Computed values

PET-OMat-S (machine-learned potential) run on MoO6W (P-1) (remark: doubtful) finished: ΔH_mix relative to WO3 (P21/c) and MoO3 (P21/c) = 21.86 meV/atom